Computed values

| Crystal | Case | Theory | Remark | (+2/+1) charge transition level above the VBM of monoclinic HfO2 [eV] | (+1/0) charge transition level above the VBM of monoclinic HfO2 [eV] |
|---|---|---|---|---|---|
| O interstitial (O_i) near the interface, m-HfO2(001) on a-SiO2 | 0.3 Å into the monoclinic HfO2 from interface 2, bonded to 2 Si at charge +2, bonded to 2 Si at charge -2 | TASK | one site in one model; the defect moves or rebonds away from this site; its depth differs with its charge; the same calculation in HSE06 missed its lab check | 0.25 | 0.85 |